Crystal	Case	Theory	Remark	Result
breaking of the Si-N bond of the SiN_x model cluster SiF3-NHSiF3 by the HF/H3O⁺ pair in water	3 further explicit waters, etchant at 1 mol/L, its parts already together, associative path	LC-ωPBE-D3(BJ)/SMD//B3LYP-D4	this method missed its lab check	Gibbs energy change ΔG for forming the prereaction complex from the separated reactants at 25 °C 33.3 kJ mol⁻¹; ΔG(INT1, adduct) at 25 °C relative to separated reactants 13.2 kJ mol⁻¹; Gibbs free energy of the second transition state (H transfer) relative to the separated reactants at 25 °C 25.4 kJ mol⁻¹; G_rel of intermediate 2 (adduct, 25 °C, reference: reactants at infinite separation) 0.4 kJ mol⁻¹; Gibbs free energy change from the isolated reactants to transition state 3 (silicon–nitrogen bond scission) at 25 °C 14.1 kJ mol⁻¹
H3PO4-mediated Si–O bond scission in the SiO2 model cluster SiF3-OSi(OH)3 in water	1 further explicit water, etchant at 1 mol/L, associative path	r²SCAN-D4/SMD//B3LYP-D4	this method missed its lab check	Gibbs energy change ΔG for forming the prereaction complex from the separated reactants at 25 °C 6.1 kJ mol⁻¹; ΔG(INT1, adduct) at 25 °C relative to separated reactants -2.1 kJ mol⁻¹; Gibbs energy of the Si–O bond-forming transition state (TS2) at 25 °C measured from the reactants at infinite separation 30.6 kJ mol⁻¹; G_rel of intermediate 2 (adduct, 25 °C, reference: reactants at infinite separation) 22.1 kJ mol⁻¹; Gibbs free energy of the third intermediate (adduct) relative to the separated reactants at 25 °C 35.8 kJ mol⁻¹; ΔG(isolated reactants → Si–O cleavage TS4) at 25 °C 41.4 kJ mol⁻¹
the aqueous cleavage of the Ti-O bond of Ti(OH)F2-OTi(OH)3 (a cluster model of TiO2) by HCl	3 further explicit waters, etchant at 1 mol/L, its parts already together, a path on which the metal first binds the new group	PBE0-D3(BJ)/SMD//B3LYP-D4	this method missed its lab check; includes the metal's uptake of water; the metal may hold too few waters; forms with a further bridge, which can be much lower, were left out	Gibbs energy change ΔG for forming the prereaction complex from the separated reactants at 25 °C -31.4 kJ mol⁻¹; ΔG(separated reactants → intermediate) at 25 °C, with the bond still intact and a new ligand other than water on the metal 2.6 kJ mol⁻¹; free energy of the second transition state (Ti–O bond breaking) relative to the isolated reactants at 25 °C 18.9 kJ mol⁻¹; ΔG of the product complex vs. separated reactants (25 °C) -4.8 kJ mol⁻¹
reaction in water of the H2F3⁻ anion with the silicon nitride model compound Si(NH2)2(OH)-N(SiH3)2 to break the Si–N bond	3 further explicit waters, etchant at 1 mol/L, associative path	ωB97M-V/C-PCM//B3LYP-D4	this method missed its lab check	Gibbs energy change ΔG for forming the prereaction complex from the separated reactants at 25 °C 12.5 kJ mol⁻¹; ΔG‡(TS1) vs. separated reactants (Si–F formation + H transfer, 25 °C) 45.9 kJ mol⁻¹; ΔG(INT1, adduct) at 25 °C relative to separated reactants -16.4 kJ mol⁻¹; free energy of the second transition state (2 hydrogen transfers) with respect to the isolated reactants at 25 °C 15.5 kJ mol⁻¹; G_rel of intermediate 2 (adduct, 25 °C, reference: reactants at infinite separation) -13.3 kJ mol⁻¹; Gibbs free energy of the third intermediate (adduct) relative to the separated reactants at 25 °C -70.8 kJ mol⁻¹